HgBa$_2$Ca$_2$Mn$_3$O$_8$ (space group P4/mmm) was studied in LDA, where its D(E) averaged from about 0.4 eV below to about 0.4 eV above E$_F$ equals 0.347 states/eV per atom, its spin polarization near the Fermi level equals -0.35 % and its largest local spin magnetic moment μ$_{spin}$ equals 2.864 μB.
Within GGA-PBEsol, ordered Ta$_{0.25}$Nb$_{0.75}$Co$_2$ (space group R3m) (+1.6% uniaxial strain parallel to [0001]) is found to have a D(E) averaged from about 0.4 eV below to about 0.4 eV above E$_F$ of 1.550 states/eV per atom, a spin polarization near the Fermi level of -9.34 % and a largest local spin magnetic moment μ$_{spin}$ of 0.425 μB.
ordered TiGa$_{0.5}$Al$_{0.5}$ (space group Pmm2) (-1.5% uniaxial strain parallel to [100]) was studied in LDA, where its D(E) averaged from about 0.4 eV below to about 0.4 eV above E$_F$ equals 0.786 states/eV per atom, its E$_{strained}$ − E$_{unstrained}$ equals 2.302 meV atom⁻¹ and its uniaxial stress σ (positive in tension) equals -2.975 GPa.
ordered WGe$_{0.6}$Si$_{1.4}$ (space group Fmm2) (-2% uniaxial strain parallel to [100]) was studied in AM05, where its D(E) averaged from about 0.4 eV below to about 0.4 eV above E$_F$ equals 0.179 states/eV per atom.
Within PBE+D3(BJ), WS$_3$ (space group P6/mmm) is found to have a D(E) averaged from about 0.4 eV below to about 0.4 eV above E$_F$ of 0.533 states/eV per atom.
CdSn$_3$Cu$_2$O$_6$ (space group P4mm) (-2.25% biaxial strain parallel to (001)) was studied in r2SCAN+rVV10, where its D(E) averaged from about 0.4 eV below to about 0.4 eV above E$_F$ equals 0.200 states/eV per atom, its spin polarization near the Fermi level equals -6.79 % and its largest local spin magnetic moment μ$_{spin}$ equals 0.284 μB.
Within r²SCAN, Hf$_4$CN$_3$ (space group C2/m) (starting from C2/m structure 1) is found to have a D(E) averaged from about 0.4 eV below to about 0.4 eV above E$_F$ of 0.243 states/eV per atom.
Within r²SCAN, alpha-Ti$_3$C$_2$Al is found to have a D(E) averaged from about 0.4 eV below to about 0.4 eV above E$_F$ of 0.297 states/eV per atom.
Within GGA-PBE, CaCdFe$_4$O$_8$ (space group R3m) is found to have a D(E) averaged from about 0.4 eV below to about 0.4 eV above E$_F$ of 0.478 states/eV per atom, a spin polarization near the Fermi level of -26.74 % and a largest local spin magnetic moment μ$_{spin}$ of 3.525 μB.
Within r²SCAN, ordered Pt$_2$Ge$_{0.75}$Si$_{0.25}$ (space group Pmm2) is found to have a D(E) averaged from about 0.4 eV below to about 0.4 eV above E$_F$ of 0.360 states/eV per atom.
TiMo2C3 (space group P-6m2) was studied in GGA-PBEsol, where its D(E) averaged from about 0.4 eV below to about 0.4 eV above E$_F$ equals 0.453 states/eV per atom.
Within r²SCAN, RuCoNi$_2$Si$_8$ (space group P2/m) ((001)-plane biaxial strain: -3%, cell clamped out of plane) is found to have a D(E) averaged from about 0.4 eV below to about 0.4 eV above E$_F$ of 0.210 states/eV per atom, an E$_{strained}$ − E$_{unstrained}$ of 34.73 meV atom⁻¹ and an average of the two in-plane principal stresses (tension taken as positive) of -14.95 GPa.